C9H12CuN4O6 [P-1, no. 2] | HSE06 | calculated band gap: 4.02 eV
KEuMnO3 [Cmcm, no. 63] | HSE06 | calculated band gap: 1.72 eV